At the rVV10 level, a two-dimensional crystal of MoS3SeW (space group Cm, monoclinic) (1-layer-thick film) (remark: doubtful) shows an EA of 4.45 eV.
According to r2SCAN+D3(BJ), the (11-20) surface of AlAsCaO (space group P63mc, hexagonal) (5.8 Å thick film) has an EA of 2.73 eV.
At the DFT (r2SCAN) level, the (001) surface of ordered Ge0.5Si0.5O2 (space group P-421m, tetragonal) (11.2 Å thick film) shows an EA of 5.06 eV.
At the HSE12s level, the (11-20) surface of LaO6SbZr (space group P312, trigonal) (8.1 Å thick film) shows an EA of 3.44 eV.
At the DFT (r2SCAN) level, a two-dimensional crystal of titanium sulfide (TiS2) shows an EA of 5.77 eV.
At the DFT-PBEsol level, the (001) surface of FOSm (space group Pnma, orthorhombic) (3.4 Å thick film) shows an EA of 5.01 eV.
At the hybrid DFT (HSE06) level, the (10-11) surface of As2CoO6 (space group P-31m, trigonal) (6.1 Å thick film) (remark: not the ground state) shows an EA of 4.65 eV.
According to hybrid DFT (HSE06), the (001) surface of BaCuBSe3 (space group C2/m) (21.2 Å film) has an EA of 3.09 eV.
According to MS1, the (100) surface of MgSnN2 (space group Pna21) (11.8 Å film) has an EA of 4.25 eV.
At the DFT (r2SCAN) level, the (010) surface of ordered Sc0.8Ga0.2N (space group Immm, orthorhombic) (8.9 Å thick film) shows an EA of 3.00 eV.
According to hybrid DFT (HSE06), a sheet of ReSeTe has an EA of 3.59 eV.
At the HSE06+D3 level, a two-dimensional crystal of HfS2Se2Ti (space group Pm, monoclinic) (2-layer stack) shows an EA of 5.37 eV.
According to DFT (r2SCAN), the (010) surface of manganese rhenium oxide (Mn3ReO6) (space group P21/c, monoclinic) (10.5 Å thick film) (remark: not the ground state; doubtful) has an EA of 4.77 eV.
At the hybrid DFT (HSE06) level, the (100) surface of BaCrO4 (space group Cmcm) (7.7 Å film) shows an EA of 3.79 eV.
According to DFT (r2SCAN), the (010) surface of double perovskite IrLa2MgO6 (5.6 Å thick film) has an EA of 4.09 eV.
According to hybrid DFT (HSE06), the (010) surface of potassium mercury telluride (K2HgTe2) (space group C2/m, monoclinic) (10.6 Å thick film) has an EA of 2.66 eV.